crystal; symmetry; system; functional; bulk modulus [GPa]
lithium scandium tetrafluoride (LiScF4); Cmmm; under 1 GPa; GGA-PBEsol; 68